Computed values

Formula & Space group & Case & Theory & Remark & Result \\
\hline
SiGe (F-43m) at 6.25% O occupancy of the Ge site (1.5×10²¹ O atoms per cm³) & - & ordered alloy, periodic array of neutral dopants, at the undoped r2SCAN lattice, site symmetry mm2, no spin-orbit coupling & HSE06 on r2SCAN geometries & not checked against measurements; the host is distorted throughout the cell & computed occupied–unoccupied gap of the doped cell on the sampled k-grid 0.437 eV \\
CdS & P63mc & wurtzite structure, in shear on (0001) along [1-100], other stresses relaxed & DFT-r2SCAN & this method missed its lab check & ideal shear strength (first maximum of the true stress) 2.73 GPa; ratio of ideal shear strength to shear modulus 0.184 \\
clean (111)B surface of InAs with 2×2 reconstruction & - & reaction Ga(C2H5)3(g) → Ga(C2H5)2* + C2H5* (dissociative adsorption) at two atoms of one trimer (bare As and bare As), 1.92 nm² supercell & rev-vdW-DF2//r2SCAN+rVV10 & not checked against measurements & adsorption energy before reaction (negative if bound) -0.79 eV; energy of the product at the best site found, relative to the separated reactants -1.18 eV \\
amorphous In-Ga mixed oxide with a molar In-to-Ga ratio of 1:1 & - & O atom (neighbours Ga at 1.88 Å (which has 4 O), In at 2.08 Å (4 O), In at 2.13 Å (4 O); 2.35 Å from the defect) at an O vacancy (charge 0; the missing O was bonded to 3 In and 1 Ga; nearest metals In at 1.6 Å, In at 2.0 Å, Ga at 2.4 Å, In at 2.4 Å and In at 3.7 Å), 1 eV broadening, energies calibrated against the measured ZnO peak & r2SCAN with a full core hole & not checked against measurements; a learned potential made the glass & cross section at the 1st of 2 maxima in the O K-edge NEXAFS spectrum 0.95 Mb; cross section at the 2nd of 2 maxima in the O K-edge NEXAFS 0.76 Mb \\
inward migration of atomic sulfur at the (0001) surface of titanium & - & 1.9 S atoms/nm², from the lowest-energy site within 2.15 Å below the surface to the lowest-energy site at a depth of 2.15–4.3 Å & r2SCAN+rVV10 on rescaled rev-vdW-DF2 geometries & not checked against measurements; magnetic, but relaxed without spin & overall ΔE‡ (no ZPE correction) 1.59 eV \\
V_O near the interface of orthorhombic Hf0.5Zr0.5O2 with its (100) face on amorphous Al2O3 & - & site with 2 Al, 1 Hf and 1 Zr neighbors in amorphous Al2O3, 0.1 Å away from interface 2 & DFT-HSE06 & one site in one model & M_tot (spin) for charge state -1 1 Bohr magnetons; nearest Al–Al spacing across the vacancy for q = -1 2.92 Å; largest Hirshfeld atomic magnetic moment, on Zr, in charge state -1 0.56 Bohr magnetons \\
hydroxylated α-quartz SiO2(0001) with 9.7 geminal Si–OH per nm² & - & band of the bend of OH bonded to Si (3 modes per cell) at the reacting site before the step O-H* + SiMe3(NMe2) → O-SiMe3* + HNMe2, 1.4 nm² surface cell & DFT-PBEsol & not checked against measurements & out-of-plane IR intensity per cell 13 km/mol \\
amorphous oxide with a metal composition of In:Ga:Zn = 1:2:1 & - & O atom (neighbours Ga at 1.84 Å (which has 4 O), Ga at 1.89 Å (4 O), Zn at 2.01 Å (4 O); H at 2.19 Å; 2.19 Å from the defect) at interstitial H (charge -1; as H on metal; nearest metals In at 1.7 Å, Ga at 1.8 Å, Ga at 2.5 Å, Zn at 3.1 Å and Ga at 3.4 Å) & HSE06 ΔSCF on r2SCAN geometries & not checked against measurements; a learned potential made the glass; usually not the lowest form at this charge; includes a lasting rearrangement of the glass; without the cell's charged background, about 0.2 eV higher per unit of positive charge & O 1s core-level binding energy shift relative to the O average in the defect-free film -0.48 eV \\
the aqueous cleavage of the Si-Ge bond of SiH2(GeH3)-GeH3 (a cluster model of SiGe) by water & - & 1 further explicit water, in pure water, direct path with no adduct & r2SCAN-D4/SMD//B3LYP-D4 & this method missed its lab check & ΔGRC relative to isolated reactants (T = 25 °C) 21.5 kJ mol⁻¹; ΔG‡ relative to separated reactants (Si-O forming, Si-Ge breaking, H transfer, 25 °C) 136.5 kJ mol⁻¹; Gibbs free energy change from the separated reactants to the product complex at 25 °C -28.7 kJ mol⁻¹ \\
wurtzite gallium mononitride & - & Cd–F defect pair (CdGa–FN), defect charge of -1 & DFT-r2SCAN & such values missed their lab check, which had only other elements & Ga 2p binding energy shift relative to defect-free bulk in the initial-state approximation (single atom 2.2 Å from the defect centre) 0.06 eV; Ga 2p binding energy shift relative to defect-free bulk in the initial-state approximation (single atom 2.4 Å from the defect centre) -0.59 eV; Ga 2p binding energy shift relative to defect-free bulk in the initial-state approximation (single atom 2.5 Å from the defect centre) 0.16 eV; Ga 2p binding energy shift relative to defect-free bulk in the initial-state approximation (single atom 3.1 Å from the defect centre) -0.47 eV; Ga 2p binding energy shift relative to defect-free bulk in the initial-state approximation (single atom 3.2 Å from the defect centre) -0.52 eV; Ga 2p binding energy shift relative to defect-free bulk in the initial-state approximation (single atom 3.4 Å from the defect centre) -0.53 eV \\
SiHMe3 adsorbed on bare β-Si3N4(0001) & - & non-dissociative adsorption, θ = 0.67 nm⁻² & r2SCAN+rVV10 & the surface is metastable, as it has a lower form; at best metastable, as a reacted form is lower in r2SCAN+rVV10 & shortest adsorbate–surface H–Si distance 1.60 Å; largest change in silicon-hydrogen bond length on adsorption 0.093 Å; largest change in silicon-carbon bond length on adsorption -0.026 Å \\
(111) surface of germanium with every outermost atom terminated by a single hydrogen atom & - & etch step (*Ge)GeHCl2 + HCl(g) → *GeH + GeHCl3(g) (HCl breaking the last Ge-Ge back bond), cell area 1.25 nm² & transition-state theory on rev-vdW-DF2//r2SCAN+rVV10 & r2SCAN+rVV10 missed its lab check on barriers; a lower path may exist & log₁₀ of the barrier-crossing rate (s⁻¹ per free site) from the gas phase at 25 °C and 1 Torr -23.1; log₁₀ of the barrier-crossing rate (s⁻¹ per free site) from the gas phase at 250 °C and 1 Torr -11.9; log₁₀ of the barrier-crossing rate (s⁻¹ per free site) from the gas phase at 600 °C and 1 Torr -5.9; log10(k/s⁻¹) for barrier crossing from the adsorbed state at 25 °C -18.3; log10(k/s⁻¹) for barrier crossing from the adsorbed state at 250 °C -5.8 \\
interstitial F in amorphous In-Ga-Zn oxide (In:Ga:Zn = 1:3:2) & - & at a site where it rests at charge -1 as a fluoride ion, with F bonded to Ga at 1.97 Å, Ga at 2.20 Å, Fermi level at the conduction band minimum, against ½F2 & DFT-HSE06 & a learned potential made the glass; not checked against measurements; one site in one model & E^f (q = -1) -3.16 eV \\
Al-terminated D023-ZrAl3(110) covered by a NH2 adlayer & - & supercell area of 1.47 nm² & RPBE//rev-vdW-DF2 & not checked against measurements; the surface itself rearranges & average formation energy per adsorbate at a coverage of 10.2 nm⁻², relative to gas-phase NH3 and H2 -0.35 eV \\
Ti2AlN & P63/mmc & Bi on Al's site & optB86b-vdW on r2SCAN geometries & not checked against measurements & defect formation energy of dissolved Bi, chemical potentials fixed by bulk Bi and bulk Al 0.87 eV \\
the aqueous cleavage of the Si-N bond of Si(NH2)F2-N(SiH3)2 (a cluster model of silicon nitride) by HF with H3PO4 & - & 3 further explicit waters, etchant at 1 mol/L, its parts already together, associative path & PBE0-D3(BJ)/SMD//B3LYP-D4 & this method missed its lab check; no saddle was found, so a constrained structure stands in for it; in ωB97M-V/SMD it lies below a neighboring minimum, so is no barrier from that side & ΔG_TS1 relative to the sum of the isolated reactants (Si–F bond making, T = 25 °C) 20.4 kJ mol⁻¹ \\
Ba-doped monoclinic Hf0.25Zr0.75O2 (P21/c) with Ba on 3.12% of cation sites and charge-compensating vacancies on 1.56% of O sites & - & fully relaxed, single Zr24Hf7BaO63 SQS & r2SCAN+rVV10 & not checked against measurements & isotropic aggregate bulk modulus, (KV + KR)/2 164 GPa; shear modulus (Voigt–Reuss–Hill average) 92 GPa \\
zinc blende gallium monophosphide & F-43m, no. 216 & O–vacancy defect pair (OP–VGa), charge 0, spin 1, about C3v symmetry, nucleus: P with 4 Ga at 2.36 to 2.39 Å, 3.93 Å from the atom with the most spin, mean of 6 alike & PBEsol on HSE06 geometries & - & spin density integrated over the atom's Voronoi cell 0.042 electrons \\
first intermediate along the Si–N bond-breaking pathway for Si(NH2)3-NH2 (SiN_x cluster model) + HF in water & - & 1 further explicit water, etchant at 1 mol/L, associative path; at this point: adduct & ωB97M-V/SMD//B3LYP-D4 & - & Wiberg bond index of the Si–N bond to the leaving group 0.70; intrinsic atomic orbital partial charge on the central silicon atom 1.77 e; IAO charge on the leaving N -1.01 e; new-bond Si–F Wiberg index 0.48 \\
NbAl3 & I4/mmm & D022 structure, under a constant hydrostatic tension of 2 GPa, in tension along [100], other stresses relaxed, stress and strain counted from the hydrostatic state & DFT-PBEsol & - & true axial stress σt under 1% tensile strain 2.05 GPa; true axial stress σt under 2.5% tensile strain 5.06 GPa; true axial stress σt under 5% tensile strain 9.78 GPa; true axial stress σt under 7.5% tensile strain 14.0 GPa; true axial stress σt under 10% tensile strain 17.6 GPa; true axial stress σt under 12.5% tensile strain 20.2 GPa \\
rutile titanium(IV) oxide & P4_2/mnm, no. 136 & Al–H defect pair (Al_{Ti}–H_{i}), charge -1, spin 1/2, about C1 symmetry, nucleus: Ti with 6 O at 1.97 to 2.04 Å, with the most spin & r2SCAN on HSE06 geometries & - & spin density integrated over the atom's Voronoi cell 0.495 electrons \\
shorted FeCAP made of (001)-oriented Pca21 HfO2 and (111)-oriented, titanium-terminated TiN electrodes & - & 8 cation planes thick, rock-salt TiN strained to fit the film, abrupt single-domain model, polarization counted from cubic fluorite, with 1/2 O removed and 1/2 N added for each outermost cation at its top interface, polarized toward the top interface & LDA on r2SCAN+rVV10 geometries & not checked against measurements; a band edge is near the Fermi level in r2SCAN+rVV10, so carriers may spill into the film; electrons in the film probably pin an interface's barrier & change in electron barrier height at the top interface relative to the stoichiometric interface -0.77 eV \\
amorphous In-Ga mixed oxide with a molar In-to-Ga ratio of 1:2 & - & O atom (bonded to 1 In and 2 Ga; 3.31 Å from the defect) at an O vacancy (charge +2; the missing O was bonded to 1 In and 2 Ga; nearest metals In at 2.1 Å, Ga at 2.2 Å, Ga at 2.4 Å, Ga at 3.0 Å and Ga at 3.7 Å) & DFT-r2SCAN & such values missed their lab check; a learned potential made the glass; includes a lasting rearrangement of the glass & C_Q (e²qQ/h) of ¹⁷O 4.62 MHz; quadrupole asymmetry parameter η 0.39 \\
TiC (titanium(IV) carbide) & Fm-3m, no. 225 & Ir diffusion by exchange with a vacancy, at a Ti lattice site with a paired Ti vacancy, rich limits bounded by the pure elements or by spontaneously forming vacancies, no competing compounds included & DFT-r2SCAN & this method missed its lab check; diffusion in real samples may be far faster & activation energy for diffusion including vacancy formation in the titanium-rich limit 10.93 eV; activation energy for diffusion including vacancy formation in the carbon-rich limit 10.13 eV \\
amorphous In-Zn mixed oxide with a molar In-to-Zn ratio of 1:5 & - & Zn atom (bonded to 5 O; 2.79 Å from the defect) at interstitial H (charge +1; as a hydroxyl; nearest metals Zn at 2.3 Å, Zn at 2.4 Å, Zn at 2.6 Å, Zn at 2.7 Å and Zn at 2.8 Å) & HSE06 on r2SCAN geometries & such values missed their lab check; a learned potential made the glass; includes a lasting rearrangement of the glass & ⁶⁷Zn NMR quadrupolar coupling parameter C_Q 9.0 MHz \\
BSG (Si30B8O72, B:Si = 4:15) & - & reaction B-O + H2 → B-H + H-O of one molecule with one B-O bond, at one B–O–B linkage of 130°, 1.38 Å breaking bond selected for a low-energy final state, target B bonded to 3 O, leaving O to 2 B & rev-vdW-DF2 on r2SCAN+rVV10 geometries & barely checked against measurements; the glass is a bond-switching model; probably about 0.2 eV too low, to judge by coupled cluster on molecules & saddle-point energy (isolated molecule + pristine glass taken as zero) 1.83 eV; ETS − E(lowest state of the molecule beside the bond) 1.96 eV \\
beta-Ga2O3 & C2/m & S on O's site next to Zn on Ga's site, in its lowest form at each charge & DFT-r2SCAN & not checked against measurements & P_min (q = -1, EF at VBM), lowest principal value of the elastic dipole tensor Pij (P > 0 for expansion) 12.7 eV; intermediate principal double-force moment of the defect (elastic dipole, positive = expansive), charge -1, Fermi level at the top of the valence band 15.7 eV; largest eigenvalue of the defect force-dipole tensor at charge -1, with the Fermi level at the valence band edge (positive when the defect expands the lattice) 18.2 eV \\
dissociation of adsorbed Si3H8 into adsorbed SiH3SiH2SiH2 and H on the I-covered, Si-terminated Mo3Si(110) surface (5.9 I nm⁻²) & - & supercell area of 1.35 nm² & harmonic transition-state theory on r2SCAN+rVV10//rev-vdW-DF2 & the same calculation in rev-vdW-DF2 missed its lab check on clean surfaces' barriers; the barrier may be far too high, as the top wasn't joined to the reactant; getting through the layer probably has a higher barrier; no saddle, as the path falls straight to the products & 300 °C reverse rate constant per site at unit coverages, log10(k/s⁻¹) 10.1; common logarithm of the reaction probability per surface collision from the gas phase at 300 °C, layer blocking not included -9.4 \\
amorphous Ga-Zn mixed oxide with a molar Ga-to-Zn ratio of 1:5 & - & O atom (bonded to 1 Ga and 3 Zn; 3.87 Å from the defect) at an O vacancy holding one H (charge +1; as H on metal; the missing O was bonded to 1 Ga and 3 Zn; nearest metals Zn at 1.9 Å, Ga at 2.0 Å, Zn at 2.0 Å, Zn at 2.4 Å and Zn at 3.1 Å) & DFT-r2SCAN & such values missed their lab check; a learned potential made the glass & C_Q (e²qQ/h) of ¹⁷O 2.83 MHz; quadrupole asymmetry parameter η 0.86 \\
adsorbate-free TiN(100) & - & one impact of a neutral 25 eV H atom, perpendicular impact aimed 1.08 Å off the topmost N and 1.12 Å off Ti 0.2 Å under the top, slab held at 0 K, depths counted downward from the highest host atom, negative above it & r2SCAN molecular dynamics & the slab is thin for this impact; one trajectory, not a mean; leaves out the loss to the electrons, which may be larger & depth of the incident particle at 68.5 fs 3.64 Å \\
AlH2Cp adsorbed on Al/Ru-terminated RuAl(110) & - & - & r2SCAN+rVV10//rev-vdW-DF2 & the same calculation in rev-vdW-DF2 missed its lab check on binding energies; an adsorbate's ring lies on the surface, and has nearly left its metal; the slab's lower magnetic state isn't used & harmonic free energy of adsorption at 10 Pa and 200 °C -3.36 eV; harmonic free energy of adsorption at 10 Pa and 300 °C -3.06 eV; harmonic free energy of adsorption at 10 Pa and 400 °C -2.77 eV \\
monoclinic zirconium(IV) oxide & P2_1/c, no. 14 & La atom occupying a Zr lattice site (LaZr), total magnetic moment 2 μB for q = +1 and 1 μB for q = 0 & DFT-r2SCAN & the same atoms are lower as another defect; one charge would lose its carrier to a band; from an extrapolated curve; such values missed their lab check & lattice relaxation energy in charge state +1, starting from the relaxed structure of charge state 0 0.69 eV; Huang–Rhys factor S for relaxation in charge state +1 from the geometry of charge state 0 20 \\